First-principles data

BaAu3Si (P21/m, no. 11), As_Si defect, site fraction 1/6 / HSE06 / substitution energy E_sub 0.09 eV
HfTiTa2Ge2 (I4mm, no. 107), Pb_Ta defect, site fraction 1/10 / GGA-PBEsol / substitution energy E_sub 2.79 eV
RbGdTe4 (P4/nbm, no. 125), Sr_Gd defect, site fraction 1/4 / HSE06 (remark: doubtful: it includes the strain energy of another functional's geometry) / substitution energy E_sub 0.68 eV
Hf4FeCu3 (Pmmm, no. 47), Cd_Cu defect (next to 4 Cu, 2 Fe and 8 Hf), site fraction 1/12 / r2SCAN+SOC (remark: doubtful: it includes the strain energy of another functional's geometry) / substitution energy E_sub 0.76 eV
TaMoC2 (P3, no. 143), Nb_Ta defect (site 1 of 3), site fraction 1/9 / MS-B86bl (remark: doubtful: it includes the strain energy of another functional's geometry) / substitution energy E_sub 0.06 eV
ZrAu2Ga (Fm-3m, no. 225), Cd_Au defect, site fraction 1/16 / GGA-PBEsol / substitution energy E_sub 0.91 eV
Cu3NiTe4 (P-43m, no. 215), I_Te defect, site fraction 1/16 / GGA-PBEsol / substitution energy E_sub -0.17 eV
TiMo2Al8 (Cm, no. 8), W_Mo defect (next to 12 Al), site fraction 1/10 / GGA-PBEsol / substitution energy E_sub 0.58 eV